First-principles data

With DFT (r2SCAN), we obtain for Nb2ScB6 (P6/mmm) a G of 236 GPa and an elastic modulus of 546 GPa.
With DFT (r2SCAN), we obtain for LiH2PO3 (lithium dihydrogen phosphite) (Pna21) a G of 16 GPa and an elastic modulus of 41 GPa.
Calculations on Os3Ge7 (Im-3m) with DFT (r2SCAN) yield a G of 29 GPa and an elastic modulus of 82 GPa.
With DFT (r2SCAN), we obtain for Zn3Co4V (P4/mmm) a G of 90 GPa and an elastic modulus of 226 GPa.